We ran HISS on a substitutional N impurity at the S site in zinc-blende ZnS [F-43m] (N↑ − N↓ equivalent to 0 μB at q = +1 and 1 μB at q = 0) (remark: it has rearranged away from the named sites; a lower electronic state was found; such values missed their lab check) and found that its vertical emission energy if radiative (electron capture at charge +1) is 0.08 eV and its vertical photoionization energy (hole release from charge +1) is 3.84 eV. When CH$_3$OH* → CH$_3$O* + H* on Mo(110) precovered with 2.9 (CH$_3$)$_3$CN/nm² (supercell area of 1.75 nm²) is calculated with RPBE//rev-vdW-DF2 (remark: the clean surface's cell may differ in width), the energy of the transition state less that on the clean surface, both relative to the gas is 0.63 eV. When the etch step (*Ge)2(*GeH)Ge• + CCl4(g) → (*Ge)2(*GeH)GeCl + CCl3(g) (the dangling bond taking Cl from CCl4) on Ge(100)-2×1 with the dangling bond of every dimer atom saturated by one H (cell area 1.28 nm²) is calculated with rev-vdW-DF2//r²SCAN+rVV10 (remark: r2SCAN+rVV10 missed its lab check on barriers; semilocal DFT tends to lower or remove radicals' barriers), the activation barrier (from the adsorbed state) is 0.00 eV, the transition-state energy (relative to the separated reactants) is -0.32 eV, the reverse barrier (from the adsorbed products) is 0.64 eV and the overall barrier (largest rise from any state to a later one, desorption included) is 0.23 eV. We ran HSE06 on the complex formed by an O vacancy defect and a substitutional W impurity at the Hf site in monoclinic HfO$_2$ [P2$_1$/c] (charge -2, spin 1, on the O site with 3 Hf at a mean 2.08 Å, about C1 symmetry, nucleus: Hf with 7 O at 2.04 to 2.25 Å, 3.83 Å from the atom with the most spin) (remark: hardly checked against measurements for such a metal; the ground state is unsure; the isotropic part lacks core polarization) and found that its principal ¹⁷⁷Hf hyperfine value (smallest in size) is 5.74 MHz, its principal ¹⁷⁷Hf hyperfine value (middle in size) is 6.26 MHz and its principal ¹⁷⁷Hf hyperfine value (largest in size) is 6.67 MHz. When interstitial Ti (Ti$_\text{i}$) diffusion in trigonal N1 Nb2 [P-31m] is calculated with PBEsol on r²SCAN geometries (remark: not checked against measurements), the migration barrier (within the (001) plane) is 0.63 eV, the migration barrier (in all three dimensions) is 0.69 eV and the solution energy at the highest saddle (against bulk Ti) is 6.59 eV. We ran HSE06 ΔSCF on r²SCAN+rVV10 geometries on a C atom (bonded to 3 H and N; the higher in binding energy of 2 such) of intact adsorbed 1,3-dimethylimidazol-2-ylidene on hydroxylated monoclinic ZrO2(-111), with 4.5 bridging OH per nm² (coverage 0.75 per nm²) (remark: not checked against measurements; a bond of the surface opens) and found that its core-level C 1s binding-energy shift (relative to C bonded to 3 H and N in gaseous IMe) is -0.30 eV. We ran HSE06 on r²SCAN geometries on a Ga atom (bonded to 4 O at 1.81 to 1.88 Å) in amorphous Ga-Zn oxide (Ga:Zn = 2:1) (defect-free, quenched sample 4) (remark: such values missed their lab check; a learned potential made the glass) and found that its quadrupole coupling C_Q of ⁷¹Ga is -18.2 MHz. We ran r²SCAN+rVV10 on the reaction Sn(NH2)* + F* + NH3(g) → Sn(NH2)2* + HF(g) at a top Sn atom (originally bonded to 6 F) on SnF$_4$ (001) (1.65 nm² supercell) (remark: not checked against measurements) and found that its reaction energy of the ligand's uptake is 0.14 eV. When a C atom (in C8H20N3W; bonded to 3 H and C; one of 6 alike) of the adsorbed product of the step N-W(NtBu)2(NMe2)* + NH3 → N-W(NtBu)2(NH2)* + HNMe2 (earlier: W(NtBu)2(NMe2)2 binds at N-H and loses NMe2 as HNMe2) on β-Si3N4(0001) with 6.0 NH2 and 6.0 NH per nm² (coverage 0.67 per nm²) is calculated with r²SCAN+rVV10 (remark: the product may have lower forms), the bond length C-H is 1.09 Å, the bond length C-C is 1.53 Å and the height above the adsorbate-free surface's top heavy atom is 2.9 Å. When Li-Al codoped zincblende ZnO with 4.17% and 4.17% of the cations replaced, respectively (stress-free, Zn$_{44}$Li$_2$Al$_2$O$_{48}$ SQS supercell, one configuration) is calculated with PBEsol (remark: not checked against measurements), the lattice constant a is 4.531 Å. When gaseous Fe(CO)3(py) (name: tricarbonyl(pyridine)iron) is calculated with binary-encounter-Bethe (BEB) theory on G0W0 levels//ωB97X-D3(BJ) (remark: not checked against measurements), the electron-impact ionization rate coefficient (Maxwellian electrons, kT = 2 eV) is 1.3e-15 m³/s, the electron-impact ionization rate coefficient (Maxwellian electrons, kT = 3 eV) is 6.9e-15 m³/s, the electron-impact ionization rate coefficient (Maxwellian electrons, kT = 5 eV) is 3.6e-14 m³/s and the electron-impact ionization rate coefficient (Maxwellian electrons, kT = 10 eV) is 1.8e-13 m³/s. We ran PBEsol on wurtzite ZnO with Ge on 2.08% of the cation sites and compensating vacancies on 2.08% of the cation sites (stress-free, one quasi-random Zn46GeO48 cell, single domain) (remark: not checked against measurements) and found that its elastic constant C11 is 188 GPa, its elastic constant C12 is 113 GPa, its elastic constant C13 is 100 GPa, its elastic constant C33 is 202 GPa and its elastic constant C44 is 35 GPa. We ran r²SCAN-D4//ωB97X-D3(BJ) on the reactant complex of the gas-phase ligand exchange Cu(P(CH3)3)(acac) + BH3 → CuH(P(CH3)3) + BH2OC(CH3)(CHC(CH3)(O)) (singlet; acac: acetylacetonate) (remark: not checked against measurements) and found that its enthalpy at 298 K relative to the separated reactants is -115.4 kJ/mol. We ran G0W0@ωB97X-D3(BJ)//ωB97X-D3(BJ) on gaseous Zr(iPr)Cl3 (name: trichloro(isopropyl)zirconium) (remark: not checked against measurements) and found that its binding energy of occupied level 13 (counted from the highest, with levels of like energy grouped) is 19.3 eV, its binding energy of occupied level 14 (counted from the highest, with levels of like energy grouped) is 22.7 eV, its binding energy of occupied level 15 (counted from the highest, with levels of like energy grouped) is 24.5 eV, its binding energy of occupied level 16 (counted from the highest, with levels of like energy grouped) is 24.9 eV and its binding energy of occupied level 17 (counted from the highest, with levels of like energy grouped) is 38.1 eV. When a freestanding (010)-oriented Hf$_{0.5}$Zr$_{0.5}$O$_2$ thin film 2 cation layers thick, cut from the ferroelectric orthorhombic Pca2_1 phase (polar axis: c, ordering: alternate Hf and Zr planes, adsorbate loading per face: 2 H$_2$O per 27 Å²) is calculated with one-shot HSE06 on r²SCAN+rVV10 orbitals and geometries (remark: the same calculation in r2SCAN+rVV10 missed its lab check), the surface energy (mean of both faces, relative to the crystal and free H2O at 0 K) is -0.05 J/m2. When polar orthorhombic (Pca21) ZrO2 with Tb on 18.8% of the cation sites and compensating vacancies on 4.69% of the O sites (stress-free, one quasi-random Zr26Tb6O61 cell) is calculated with HSE06 (remark: not checked against measurements; the polar phase is strongly distorted; a more distorted form of the stress-free polar phase is lower; 4f levels left out), the computed band gap (counting any defect levels) is 5.02 eV. We ran DD-PBE0 on an interstitial O2 molecule in amorphous In-Ga-Zn oxide (In:Ga:Zn = 2:1:2) (at a site beside a void where it rests at charge 0 as a triplet O2 molecule, with O bonded to no metal, and O bonded to no metal) (remark: a learned potential made the glass; not checked against measurements, and a related check on crystals missed; one site in one model) and found that its transition level below conduction band (-1/-2) is 1.40 eV. We ran rev-vdW-DF2 on an ordered monolayer of the amine C10H6F17N (R-NH2 → RNH2*, R = 1H,1H,2H,2H-perfluorodecyl) on Pd(111) (clean surface) (3.81 molecules per square nanometre, with 1 in the computational cell) (remark: this kind of calculation missed its lab check; r2SCAN+rVV10's magnetism here may be an artefact; such changes were mostly too negative) and found that its change in work function on coating is -1.68 eV. We ran HSE06 (partly with r²SCAN force constants) + T-matrix and Boltzmann transport on As on O's site in α-Al2O3 [R-3c] (neutral, 1 unpaired electron, averaged over directions) (remark: the same calculation in r2SCAN missed its lab check; leaves out scattering by the defect's spin or reorientation) and found that its threshold defect concentration (lowering the lattice thermal conductivity at 300 K by 10%) is 1.6e+19 cm⁻³ and its threshold defect concentration (lowering the lattice thermal conductivity at 300 K by 50%) is 2.5e+20 cm⁻³. When a Cl atom (bonded to Hf) of intact adsorbed HfCl4 on hydroxylated hexagonal La$_2$O$_3$(0001) (10.0 OH/nm²) (surface coverage 0.83 nm⁻²) is calculated with r²SCAN+rVV10 (remark: one of several forms of this termination; the surface is metastable, as it has a lower form; a bond of the surface opens), the bond length Cl-Hf is 2.45 Å and the height above the adsorbate-free surface's top heavy atom is 3.0 Å. When the complex formed by a substitutional S impurity at the N site and a substitutional S impurity at the N site in 2H-AlN (minimum-energy configuration at every charge state) is calculated with HSE06 (remark: the pair may not be bound; not checked against measurements), the relaxation volume (charge +1, Fermi level at the valence band top) is 26.6 Å³, the relaxation volume (charge +1, Fermi level at the conduction band bottom) is 33.6 Å³, the slope of the formation energy with tensile biaxial strain in the (001) plane (charge +1, Fermi level at the valence band top) is -381 meV/%, the slope of the formation energy with tensile strain under uniaxial stress along [100] (charge +1, Fermi level at the valence band top, minimum over orientations) is -136 meV/% and the slope of the formation energy with tensile strain under uniaxial stress along [100] (charge +1, Fermi level at the valence band top, maximum over orientations) is -133 meV/%. When the first transition state in aqueous cleavage of the Ga-N bond of Ga(OH)$_2$(H$_2$O)-NHGa(OH)$_2$(H$_2$O) (cluster model of GaN) by HF$_2$⁻ with NH$_4$⁺ (3 further explicit waters, etchant at 1 mol/L, its parts already together, a path on which the metal first binds the new group; at this point: Ga-F forms) is calculated with ωB97M-V/SMD//B3LYP-D4, the Ga-F Wiberg bond order (forming bond) is 0.15. When the (10-11)[1-210] symmetric tilt grain boundary in hcp Ru (pulled along its normal at 0 K with the lateral lattice held, 28-site bicrystal 2.7 Å across at its narrowest with boundaries 14 Å apart, 450 eV cutoff, strain counted from the clean bicrystal's length, tension positive) is calculated with r²SCAN, the normal stress (at 0% strain) is 0.0 GPa, the normal stress (at 3% strain) is 15.8 GPa, the normal stress (at 6% strain) is 27.7 GPa, the normal stress (at 9% strain) is 35.8 GPa, the normal stress (at 12% strain) is 39.4 GPa and the normal stress (at 13.5% strain) is 40.4 GPa. We ran rev-vdW-DF2 on SiHCl2 adsorbed on Ru/Si-terminated CsCl-type RuSi(110) precovered with 16.5 Ru per nm² (supercell area of 0.97 nm²) (remark: the surface itself rearranges; the program warned about an electronic state; an adsorbed state may be short-lived) and found that its net Bader charge on the adsorbate is 0.02 e, its work function change on adsorption is -0.36 eV and its highest harmonic wavenumber of the adsorbate is 2121 cm-1.